Simulation summary

In the lab, SiP (Cmc21) shows a formation enthalpy of -61.9 kJ/mol, or -0.321 eV/atom (298 K). r2SCAN+rVV10 predicts that SiP in R-3m has a formation energy of -0.17 eV per atom.
EAM (force field) gives the Co-Cu compound CoCu in Pm-3m (remark: without LO-TO splitting) a highest zone-center phonon frequency of 260 cm⁻¹.
PBEsol predicts that YLuO2H2 in P-4m2 (remark: without LO-TO splitting) has a highest zone-center phonon frequency of 1175 cm⁻¹.
PBEsol predicts that ReRhCoSi (rhenium rhodium cobalt silicide) in F-43m has a net magnetic moment of 0.33 μB per atom.